According to r2SCAN+rVV10, LiTl2HgCl5 (space group Cmc2_1) has a shortest Li–Cl distance of 2.30 Å, a shortest Hg–Cl distance of 2.56 Å and a shortest Tl–Cl distance of 3.06 Å. According to DFT-r2SCAN, Mn4ZnSiC2 (space group P-6m2) has a shortest Mn–C distance of 1.96 Å, a shortest Mn–Si distance of 2.52 Å and a shortest Mn–Zn distance of 2.69 Å. According to r2SCAN+rVV10, Ce(HPO3)2 (space group P-3m1) has a shortest H–P distance of 1.40 Å, a shortest P–O distance of 1.53 Å and a shortest Ce–O distance of 2.23 Å. According to r2SCAN+rVV10, Cs5S3 (space group I4/m) has a dNN(S–S) of 2.13 Å, a dNN(Cs–Cs) of 3.31 Å and a shortest Cs–S distance of 3.39 Å.